Simulation summary

Compound & Space group & Case & Functional & Remark & Extrinsic diffusion activation energy (fixed vacancy concentration) [eV] \\
\hline
TiSi & Pnma & Li diffusion by exchange with a vacancy, on Si's site, paired with a vacancy of Si, axes b < c < a & PBEsol on r2SCAN geometries & the same calculation in r2SCAN missed its lab check & 2.42 \\
ScAl & Pm-3m & Mn migration by the vacancy mechanism, on Sc's site, paired with a vacancy of Sc & optB86b-vdW on r2SCAN geometries & the same calculation in r2SCAN missed its lab check; the whole cell distorts, so it may depend on the cell's size; an upper bound & 1.47 \\
Ti₅Si₃ & P6₃/mcm & K diffusion by exchange with a vacancy, on Ti's site, paired with a vacancy of Ti & r²SCAN & this method missed its lab check & 2.44 \\
CoSi₂ & Fm3̄m & Hf diffusion by exchange with a vacancy, starting from Hf on Co's site and a vacancy of Co, whose lowest pair has Hf moved to Si's site & PBEsol on r2SCAN geometries & the same calculation in r2SCAN missed its lab check; a structure wasn't relaxed in its final electronic state; an upper bound & 1.68 \\
Ti₂AlC & P6₃/mmc & Be diffusion by exchange with a vacancy, on Al's site, paired with a vacancy of Al & optB86b-vdW on r2SCAN geometries & the same calculation in r2SCAN missed its lab check & 0.78 \\
MoN & Pnma & In diffusion by exchange with a vacancy, on Mo's site, paired with a vacancy of Mo, axes b < c < a & PBEsol on r2SCAN geometries & the same calculation in r2SCAN missed its lab check; the perfect host can distort, which makes this less sure; a structure wasn't relaxed in its final electronic state & 2.68 \\
RhSi & Pnma & Ti diffusion by exchange with a vacancy, on Rh's site, paired with a vacancy of Rh, axes b < a < c & r²SCAN & this method missed its lab check; an upper bound & 2.57 \\
RhAl & Pm3̄m & Pd diffusion by exchange with a vacancy, on Rh's site, paired with a vacancy of Rh & optB86b-vdW on r2SCAN geometries & the same calculation in r2SCAN missed its lab check; an upper bound & 3.17 \\
V₂AlC & P6₃/mmc & K diffusion by exchange with a vacancy, on Al's site, paired with a vacancy of Al & PBEsol on r2SCAN geometries & the same calculation in r2SCAN missed its lab check & 0.30 \\
ZrN & Fm3̄m & Cd diffusion by exchange with a vacancy, on Zr's site, paired with a vacancy of Zr & RPBE on r2SCAN geometries & the same calculation in r2SCAN missed its lab check & 3.69 \\
Ru₂Al₃ & I4/mmm & Os diffusion by exchange with a vacancy, on Al's site, paired with a vacancy of Al & optB86b-vdW on r2SCAN geometries & the same calculation in r2SCAN missed its lab check; an upper bound & 0.35 \\
NiAl & Pm3̄m & Ru diffusion by exchange with a vacancy, starting from Ru on Al's site and a vacancy of Al, whose lowest pair has Ru moved to Ni's site & r²SCAN & this method missed its lab check; a lower, disordered structure isn't counted; an upper bound & 1.94 \\
Mo₃Si & Pm3̄n & Pt diffusion by exchange with a vacancy, on Mo's site, paired with a vacancy of Mo & optB86b-vdW on r2SCAN geometries & the same calculation in r2SCAN missed its lab check; an upper bound & 1.63 \\
HfB₂ & P6/mmm & Li diffusion by exchange with a vacancy, on Hf's site, paired with a vacancy of Hf & optB86b-vdW on r2SCAN geometries & the same calculation in r2SCAN missed its lab check; may not be converged with the cell's size & 5.38 \\
Ta₂AlC & P6₃/mmc & Re diffusion by exchange with a vacancy, on Al's site, paired with a vacancy of Al & PBEsol on r2SCAN geometries & the same calculation in r2SCAN missed its lab check & 1.32 \\
ZrSi₂ & Cmcm & Os diffusion by exchange with a vacancy, on Zr's site, paired with a vacancy of Zr, axes c < a < b & RPBE on r2SCAN geometries & the same calculation in r2SCAN missed its lab check; an upper bound & 3.27 \\
WSi₂ & I4/mmm & Rh diffusion by exchange with a vacancy, on W's site, paired with a vacancy of W & r²SCAN & this method missed its lab check; may not be converged with the cell's size; an upper bound & 6.60 \\
TiN & Fm-3m & Sc migration by the vacancy mechanism, on Ti's site, paired with a vacancy of Ti & r²SCAN & this method missed its lab check & 3.91 \\
PtAl₂ & Fm3̄m & Os diffusion by exchange with a vacancy, on Al's site, paired with a vacancy of Al & PBEsol on r2SCAN geometries & the same calculation in r2SCAN missed its lab check & 1.46 \\
MoC & P6̄m2 & K diffusion by exchange with a vacancy, on Mo's site, paired with a vacancy of Mo & optB86b-vdW on r2SCAN geometries & the same calculation in r2SCAN missed its lab check & 1.49 \\
ZrC & Fm3̄m & Li diffusion by exchange with a vacancy, on Zr's site, paired with a vacancy of Zr & optB86b-vdW on r2SCAN geometries & the same calculation in r2SCAN missed its lab check & 1.97 \\
NbAl₃ & I4/mmm & Cu diffusion by exchange with a vacancy, on Al's site, paired with a vacancy of Al & r²SCAN & this method missed its lab check & 1.72 \\
NbB2 & P6/mmm & Ge migration by the vacancy mechanism, on Nb's site, paired with a vacancy of Nb & PBEsol on r2SCAN geometries & the same calculation in r2SCAN missed its lab check; an upper bound & 4.55 \\
Ti₃SiC₂ & P6₃/mmc & Sc diffusion by exchange with a vacancy, on Si's site, paired with a vacancy of Si & r²SCAN & this method missed its lab check & 1.10 \\
ZrB₂ & P6/mmm & Ta diffusion by exchange with a vacancy, on Zr's site, paired with a vacancy of Zr & PBEsol on r2SCAN geometries & the same calculation in r2SCAN missed its lab check; may not be converged with the cell's size & 6.75 \\
TaN & P6̄2m & Cr diffusion by exchange with a vacancy, on Ta's site, paired with a vacancy of Ta & r²SCAN & this method missed its lab check; may not be converged with the cell's size & 4.08 \\
NbC & Fm3̄m & Sn diffusion by exchange with a vacancy, on Nb's site, paired with a vacancy of Nb & optB86b-vdW on r2SCAN geometries & the same calculation in r2SCAN missed its lab check; an upper bound & 4.84 \\
RuTi & Pm-3m & Mg migration by the vacancy mechanism, on Ru's site, paired with a vacancy of Ru & RPBE on r2SCAN geometries & the same calculation in r2SCAN missed its lab check; an upper bound & 3.86 \\
Pd₂Si & P6̄2m & Pt diffusion by exchange with a vacancy, on Pd's site, paired with a vacancy of Pd & PBEsol on r2SCAN geometries & the same calculation in r2SCAN missed its lab check & 1.21 \\
TiSi₂ & Cmcm & Ca diffusion by exchange with a vacancy, on Si's site, paired with a vacancy of Si, axes a < c < b & RPBE on r2SCAN geometries & the same calculation in r2SCAN missed its lab check & 0.39 \\
OsAl & Pm-3m & Li migration by the vacancy mechanism, on Al's site, paired with a vacancy of Al & RPBE on r2SCAN geometries & the same calculation in r2SCAN missed its lab check; a lower, disordered structure isn't counted; a lower path may be missing & 2.82 \\
MoP & P6̄m2 & Sn diffusion by exchange with a vacancy, on P's site, paired with a vacancy of P & optB86b-vdW on r2SCAN geometries & the same calculation in r2SCAN missed its lab check & 2.05 \\